## gas-phase reaction GaEt3 + NH3 → GaEt2(NH2) + C2H6
PBE0-D3(BJ) results
absolute value of the TS imaginary frequency: 1507 1/cm
TS N-H bond distance (cleaving bond): 1.320 Å
TS Ga-C bond distance (cleaving bond): 2.267 Å
r‡(C···H), forming: 1.429 Å
r‡(Ga···N), forming: 2.006 Å

## amorphous InGaZnO4 of low density (5.24 g/cm³), O atom (bonded to 2 In and 2 Ga; 3.29 Å from the defect) at an O vacancy holding one H (charge +1; as H on metal; the missing O was bonded to 2 Ga and 1 Zn; nearest metals Ga at 1.8 Å, Ga at 2.1 Å, Zn at 2.7 Å, In at 3.6 Å and In at 3.9 Å)
HSE06 on r2SCAN geometries results
remark: such values missed their lab check; a learned potential made the glass; the sign means little, as η is near 1
¹⁷O NMR quadrupolar coupling parameter C_Q: 3.48 MHz

## Cl substituting for Mo at the coincidence interface of tetragonal MoSi2(110) with N-terminated wurtzite AlN(000-1), 1 solute per 0.71 nm², 4:9 surface unit cell match, twist angle 0.1°, AlN strain -2.8% and -3.1%
RPBE results
remark: not checked against measurements; an idealized interface, with no sites tried inside the AlN
segregation energy at the most stable site, relative to a substitutional site in bulk MoSi$_2$ (negative = favorable segregation): -4.03 eV

## dissociative electron capture by gaseous SbClBr$_2$ to give SbClBr⁻ and atomic bromine
CCSD(T)//ωB97X-D3(BJ) results
remark: not checked against measurements; a ground state's spin is unsure
E$_{th}$ (thermochemical, 0 K): 0.83 eV

## Ru (space group P63/mmc), jump of one solute W atom into a neighboring Ru vacancy, 2.64 Å jump with fractional vector 0.33, 0.67, 0.5
LAK + a wind-force scattering model results
remark: the same calculation in r2SCAN missed its lab check; its sign is often wrong in transition metals
electromigration wind-force coefficient K, Z*$_{wind}$ × ρ, with j parallel to the jump vector (negative = force in the direction of electron flow): 165 μΩ-cm

## B2 HgLu, r²SCAN geometry
r2SCAN + Boltzmann transport with a constant mean free path results
remark: not checked against measurements
orbital magnetoresistance with the field perpendicular to the current (three-axis average, field × mean free path = 100 T nm): 1.1 %
orbital magnetoresistance with the field perpendicular to the current (three-axis average, field × mean free path = 1000 T nm): 24 %
ordinary (orbital) longitudinal magnetoresistance averaged over three axes at a field–mean-free-path product of 100 T nm: 0.18 %
ordinary (orbital) longitudinal magnetoresistance averaged over three axes at a field–mean-free-path product of 1000 T nm: 3.7 %

## magnesium–sulfur neutral-atom pair in isolation, state: lowest found, energy reference: free atoms
scalar-relativistic CCSD(T) results
remark: not checked against measurements
pair potential V(r) at r = 0.4 Å: 935.9 eV
pair potential V(r) at r = 0.45 Å: 720.7 eV
pair potential V(r) at r = 0.5 Å: 539.6 eV
pair potential V(r) at r = 0.6 Å: 302.0 eV
pair potential V(r) at r = 0.7 Å: 178.3 eV
pair potential V(r) at r = 0.8 Å: 111.3 eV

## gas-phase dissociative ionization e⁻ + GeMe(OH)2 → GeMe(OH) + OH⁺ + 2 e⁻
B2GP-PLYP-D3(BJ)//ωB97X-D3(BJ) results
remark: not checked against measurements
E$_{th}$ (thermochemical, 0 K): 15.68 eV

## nickel–osmium neutral-atom pair in isolation, lowest electronic state located, positive if the negative end points away from Os
scalar-relativistic r2SCAN results
dipole moment μ at an interatomic distance of 0.8 Å: 1.33 D
dipole moment μ at an interatomic distance of 0.9 Å: 1.26 D
dipole moment μ at an interatomic distance of 1 Å: 1.24 D
dipole moment μ at an interatomic distance of 1.1 Å: 1.24 D
dipole moment μ at an interatomic distance of 1.2 Å: 1.11 D
dipole moment μ at an interatomic distance of 1.3 Å: 0.82 D

## free-standing Al$_2$O$_3$(100) (θ parent phase, C2/m, thickness of 8 cation layers), Miller indices referred to a 11.8 × 2.9 × 5.6 Å cell, clean surface
r2SCAN+rVV10 results
remark: not checked against measurements
diagonal component of the surface stress tensor along the 2.90 Å cell edge (tension positive): 3.90 N/m
in-plane surface stress normal to the 2.90 Å lattice vector (positive = tensile): 1.83 N/m
magnitude of the surface shear stress along the 2.90 Å cell edge: 0.00 N/m

## wurtzite GaN alloyed with Sb at 25% of the cation sites, fully relaxed, one Ga$_{36}$Sb$_{12}$N$_{48}$ SQS, uniform switching through the layered hexagonal (P6_3/mmc) structure
HSE06 on r2SCAN+rVV10 geometries results
remark: an electronic state is unsure
calculated E$_{gap}$ (at the transition state): 1.06 eV

## amorphous SiO$_2$ with a methylated surface, used as a model of SiOCH, having 2.8 Si-CH$_3$ and 1.4 OH per square nanometer, reaction O-[C3H9Si]* + TiBr4 → O-TiBr3* + [C3H9Si]Br at a full inhibitor layer of (dimethylamino)trimethylsilane (bound by SiMe3(NMe2) + H* → SiC3H9* + C2H7N; 0.7 per nm²), 1.45 nm² periodic slab, gas held at 10 Pa
transition-state theory on optB88-vdW//r2SCAN+rVV10 results
remark: not checked against measurements; one patch of a glass that a learned potential made; the slab may have a lower form; with estimated vibrations
log10 of the site-normalised net rate (s⁻¹) at 250 °C, parallel reactions not considered: -12.0
log10 of the site-normalised net rate (s⁻¹) at 400 °C, parallel reactions not considered: -9.4
log10 of the site-normalised net rate (s⁻¹) at 550 °C, parallel reactions not considered: -7.6

## C54 TiSi2(001) with 8.3 C atoms per nm², deposited at random and annealed, mean of 2 samples, 157 Å² surface cell, with a the shortest axis and c the longest
LAK + Boltzmann transport results
remark: the same calculation in r2SCAN missed its lab check on pure metals; the bare face reconstructs in this cell
complement of the specularity parameter, 1 - p (0 for specular scattering): 0.815
direction-averaged (ρ − ρ$_{bulk}$)·d per surface of a thick film: 13.33 μΩ cm nm
excess resistivity × film thickness per surface, thick-film limit, for current flow along [100]: 14.51 μΩ cm nm
excess resistivity × film thickness per surface, thick-film limit, for current flow along [010]: 12.14 μΩ cm nm

## Al in place of one Ir atom 1.8 Å below the Ir(100) surface
BEEF-vdW on rescaled rev-vdW-DF2 geometries results
remark: the same calculation in rev-vdW-DF2 missed its lab check on pure metals; the real surface reconstructs, unlike this one
formation energy of substitutional Al on the Ir site (referenced to the elemental solids): -1.56 eV
segregation energy E$_{seg}$ with respect to the same type of site at a depth of 3.8 Å (negative if this site is favoured): -0.25 eV

## gaseous RhO3, name: rhodium trioxide
ωB97M-V//ωB97X-D3(BJ) results
remark: spin-contaminated
anion relaxation energy (E$_{relaxed}$ − E$_{neutral}$ geometry): -0.11 eV

## adsorbed MoO(NH$_2$)Cl$_4$ on β-phase Mo$_2$N(001) with a mixed Mo–N termination
optB88-vdW//rev-vdW-DF2 results
remark: the same calculation in rev-vdW-DF2 missed its lab check; some starts fell apart, so it may be short-lived
formation energy relative to Mo(s), HCl(g), NH$_3$(g), H$_2$O(g) and H$_2$(g): -6.81 eV